Calculated properties

r2SCAN meta-GGA gives an atomically thin sheet of NbSe2 (+1.5% uniaxial strain in its plane, at right angles to a shortest lattice vector) an electronic density of states near the Fermi level (within about 0.2 eV) of 0.907 states/eV per atom. DFT (PBE) predicts that Ca3Hf3Al2C2 in P-4m2 has an electronic density of states near the Fermi level (within about 0.2 eV) of 0.340 states/eV per atom.